DFT results

formula, symmetry, case, theory, remark, result
MoSTe, "F-43m, No. 216", -, MACE-MPA-0 (machine-learned potential), -, volume 23 Å³ per atom
C2GePb3, "Imm2, No. 44", -, PET-OMat-S (machine-learned potential), -, shear modulus (Hill average) 32.70 GPa; Young's modulus (Hill average) 83.02 GPa; Poisson's ratio (Hill average) 0.269; longitudinal speed of sound in a polycrystal 3.483 km/s; transverse speed of sound in a polycrystal 1.957 km/s; elastic Debye temperature 227.1 K
B2GaN3, "Imm2, No. 44", -, GW (G₀W₀@PBEsol), -, calculated band gap 4.2 eV
indium gallium thallium phosphide (InGa3Tl2P6), "P-4m2, No. 115", -, PET-OMAD-S (machine-learned potential), -, shear modulus (Hill average) 31.62 GPa; Young's modulus (Hill average) 81.97 GPa; elastic constant C11 115.5 GPa; elastic constant C12 31.44 GPa; elastic constant C13 52.73 GPa; elastic constant C33 98.05 GPa
Mn3Ni3P2Sb, "P-6, No. 174", "(0001) in-plane biaxial strain of +2.4%, no out-of-plane cell relaxation", PBE, -, "density of states within about 0.2 eV of the Fermi level 0.848 states/eV per atom; spin polarisation near the Fermi level -23.14 %; largest spin moment on one atom 2.679 μB; energy relative to the unstrained cell 14.69 meV/atom; mean in-plane stress, positive in tension 6.833 GPa"
calcium titanium manganese oxide (Ca2TiMnO6), "Fm-3m, No. 225", -, SevenNet-0 (machine-learned potential), not the ground state, volume 11 Å³ per atom
aluminum scandium nitride (AlSc2N3), "P-3m1, No. 164", -, r2SCAN, -, volume 10 Å³ per atom
Fe6PtNi5, P4/mmm, -1.6% uniaxial strain along [110], EAM (force field), -, volume 12 Å³ per atom
Hg2SSe, P3m1, -3.6% biaxial strain in the (0001) plane, PBEsol, -, lattice constant a 4.101 Å; lattice constant c 7.204 Å; density 8.106 g/cm³; mean distance to the nearest neighbour 2.546 Å; shortest distance from S to its first shell of neighbours 2.506 Å; longest distance from S to its first shell of neighbours 2.546 Å
Ga2NP, P-3m1, -, r2SCAN, -, density of states within about 0.2 eV of the Fermi level 0.270 states/eV per atom
manganese monoselenide, "Fm-3m, No. 225", -, PBE, not the ground state; without LO-TO splitting, highest zone-center phonon 162 cm⁻¹
GeSi15, "Amm2, No. 38", -, PBEsol, -, calculated band gap 0.4 eV
Pb7S4Se3, "R-3m, No. 166", R-3m atomic arrangement with 29% mixed pairs, PBE, -, lattice constant a 4.307 Å; lattice constant c 73.87 Å; density 7.620 g/cm³; mean distance to the nearest neighbour 3.034 Å
magnesium indium aluminum oxide (MgInAlO4), "R3m, No. 160", (0001)-plane biaxial strain: +0.8%, PBEsol, -, "energy relative to the unstrained cell 1.136 meV/atom; mean in-plane stress, positive in tension 2.232 GPa"
cadmium zinc sulfide (Cd3ZnS4), "Cm, No. 8", -1.2% axial strain in the [100] direction, r2SCAN, -, longest distance from Cd to its first shell of neighbours 2.571 Å; mean transverse strain 0.433 %
hexagonal close-packed vanadium metal, -, -, r2SCAN, -, density of states within about 0.2 eV of the Fermi level 1.711 states/eV per atom; mean Fermi velocity 3.242 10⁵ m/s